compound; case; functional; calculated widest DOS gap near the Fermi level EF [eV]; calculated energy of the lowest unoccupied state relative to the highest occupied state [eV]; total spin moment ms of the cell [μB]; largest on-site spin moment [μB]
zircon-type LuAsO4; substitutional molybdenum on the arsenic site, 1 out of 8; PBE0; 3.429; 2.662; 1; 0.435